Computed values

α-Al2O3 [R-3c], Ga on Al's site next to a vacancy of O, charge +1, spin 1/2, about C1 symmetry, nucleus: O with 3 Al at 1.86 to 1.97 Å and 1 Ga at 1.90 Å, 1.9 Å from the atom with the most spin
functional: DD-PBE0 on HSE06 geometries
remark: this charge is never the stable one; the sign means little, as η is near 1
quadrupole coupling eQVzz/h of ¹⁷O: 2.71 MHz